Q: What does PET-OMAD-S (machine-learned potential) give for AuSnCu₄Ag₂ (P3m1, #156) (superlattice period 1 + 1)?
A: The average volume per atom is 15 Å3/atom.

Q: What does DFT-HSE06 give for a two-dimensional crystal of tungsten(IV) selenide (two monolayers in the same orientation, selenium above selenium) (remark: doubtful: the step to a band edge, which was taken from another method's bands, may not hold here)?
A: The calculated band-gap energy is 2.1 eV.

Task: estimate the RPBE result for TiTaSiGe (Pmm2) (remark: doubtful: it includes the strain energy of another functional's geometry).
Answer: ΔE_f -0.3 eV per atom

Task: estimate the DFT-PBE result for Ni₂Co₂SiGe₃ (Pm, #6) (superlattice period 1 + 1).
Answer: density of states N(E) averaged over approximately E_F ± 0.4 eV 0.417 states/eV per atom

Q: What does PBE+D3(BJ) give for a two-dimensional crystal of Al₂SeS (2L, parallel, top-layer Se over bottom-layer Al) (remark: doubtful)?
A: The E_vac − E_CBM is 4.1 eV.

Q: What does DFT-r2SCAN give for TiHfSi₂O₈ (Cmmm, #65) (superlattice period 2 + 2)?
A: The direction-averaged hole mass m_h (harmonic mean) is 1.886 m_0.

Task: estimate the rSCAN result for Co₂GeSi (Pmn2₁, #31).
Answer: total magnetic moment per atom 0.3 μB/atom

Task: estimate the DFT-PBE result for Bi₄O₄TeS (P4/mmm, #123) (superlattice period 1 + 1).
Answer: ΔE_f -0.9 eV per atom

Task: estimate the DFT-PBE result for WTaSiGe (Pmm2, #25) (superlattice period 2 + 2).
Answer: theoretical density 11.97 g cm⁻³, mean NN distance 2.595 Å, unit cell dimension a 3.142 Å, b lattice parameter 15.18 Å, c-axis lattice parameter 5.414 Å and mean interatomic distance between tungsten and its 6 nearest neighbouring atoms 2.567 Å

Task: estimate the DFT-PBE result for SnFe₃Mn₃Ge (P-6m2, #187) (superlattice period 1 + 1).
Answer: density of states N(E) averaged over approximately E_F ± 0.4 eV 0.900 states/eV per atom, degree of spin polarisation around E_F 13.90 % and maximum local spin moment 1.887 μB

Task: estimate the PBE+D3(BJ) result for TiZrCl₈ (P-1, #2) (superlattice period 2 + 2) (remark: doubtful).
Answer: direction-averaged hole mass m_h (harmonic mean) 1.751 m_0

Task: estimate the RPBE result for hafnium germanate (Cmmm, #65) (remark: doubtful: it includes the strain energy of another functional's geometry).
Answer: ΔE_f -2.2 eV per atom